Simulation summary

[LAK on r2SCAN geometries] amorphous In-Ga-O with In:Ga = 1:5, O atom (bonded to 1 In and 2 Ga; 4.00 Å from the defect) at an O vacancy holding one H (charge +1; as H on metal; the missing O was bonded to 3 Ga; nearest metals Ga at 2.0 Å, Ga at 2.1 Å, Ga at 2.2 Å, In at 3.5 Å and In at 3.7 Å) (remark: such values missed their lab check; a learned potential made the glass): ¹⁷O C_Q = 4.50 MHz
[HSE06 on r2SCAN geometries] amorphous In-Ga-Zn-O (In:Ga:Zn = 1:1:2), O atom (bonded to 2 In and 2 Zn; 3.15 Å from the defect) at an O vacancy holding one H (charge -1; as H on metal; the missing O was bonded to 1 In, 1 Ga and 1 Zn; nearest metals Ga at 1.7 Å, In at 2.2 Å, Zn at 2.4 Å, Zn at 3.1 Å and Zn at 3.2 Å) (remark: such values missed their lab check; a learned potential made the glass; it may ionize in a larger cell; metals trap two of the electrons, and in HSE06 such forms are almost never as stable as charge +1): ¹⁷O C_Q = 2.51 MHz